When Ga2AlNAs2 (P3m1) is calculated with r2SCAN meta-GGA, the density of states N(E) averaged over approximately E_F ± 0.2 eV is 0.047 states/eV per atom.
When Ru2RhAgAl4 (R-3m) is calculated with DFT-LDA, the density of states N(E) averaged over approximately E_F ± 0.2 eV is 0.365 states/eV per atom.
When an ultrathin sheet of ReTeSe is calculated with GGA-PBEsol, the density of states N(E) averaged over approximately E_F ± 0.2 eV is 0.634 states/eV per atom and the average in-plane Young's modulus Y_2D is 117.3 N/m.
When NiSi (F-43m) is calculated with GGA-PBEsol, the density of states N(E) averaged over approximately E_F ± 0.2 eV is 0.473 states/eV per atom, the average Fermi velocity is 8.577 10⁵ m/s and the E − E(P213) is 758.0 meV/atom.
We ran SCAN on Ta2VSi6 (C222) and found that its density of states N(E) averaged over approximately E_F ± 0.2 eV is 0.377 states/eV per atom.
When Au4PbSiP4 (Amm2) is calculated with GGA-PBE, the density of states N(E) averaged over approximately E_F ± 0.2 eV is 0.313 states/eV per atom.
We ran rSCAN on NaAs (P4/mmm) (lattice fixed to that of NaSb) and found that its density of states N(E) averaged over approximately E_F ± 0.2 eV is 0.429 states/eV per atom and its average Fermi velocity is 8.759 10⁵ m/s.
We ran revPBE on Sr2MnAlO6 (P4/mmm) and found that its density of states N(E) averaged over approximately E_F ± 0.2 eV is 0.552 states/eV per atom, its spin polarization near E_F is 63.33 % and its maximum local spin moment is 1.941 μ_B.
We ran GGA-PBEsol on L12 NbRh3 (lattice fixed to that of HfRh3) and found that its density of states N(E) averaged over approximately E_F ± 0.2 eV is 0.584 states/eV per atom, its average Fermi velocity is 5.067 10⁵ m/s, its polarization-averaged intraband plasma energy is 5.564 eV and its orientation-averaged ρλ product is 9.449 10⁻¹⁶ Ω m².
When PtPdNi2Ge4 (Pm) (+2% equibiaxial strain in (001)) is calculated with GGA-PBE, the density of states N(E) averaged over approximately E_F ± 0.2 eV is 0.304 states/eV per atom, the total energy per atom referenced to zero strain is 6.955 meV/atom and the mean in-plane stress (negative in compression) is 3.517 GPa.
We ran DFT-LDA on Co2Si (P63/mmc) and found that its density of states N(E) averaged over approximately E_F ± 0.2 eV is 0.898 states/eV per atom.
When L12 Pt3Zn (Pm-3m) is calculated with MS2, the density of states N(E) averaged over approximately E_F ± 0.2 eV is 0.820 states/eV per atom.
When CoAuGa2Al2 (R-3m) is calculated with GGA-PBE, the density of states N(E) averaged over approximately E_F ± 0.2 eV is 0.516 states/eV per atom.
We ran r2SCAN+rVV10 on Ca2ZrTaO6 (P4/mmm) and found that its density of states N(E) averaged over approximately E_F ± 0.2 eV is 0.193 states/eV per atom.
We ran r2SCAN meta-GGA on L12 ScIr3 (Pm-3m) and found that its density of states N(E) averaged over approximately E_F ± 0.2 eV is 0.987 states/eV per atom and its average Fermi velocity is 4.047 10⁵ m/s.
We ran GGA-PBE on Ni2B (I4/mcm) and found that its density of states N(E) averaged over approximately E_F ± 0.2 eV is 0.587 states/eV per atom.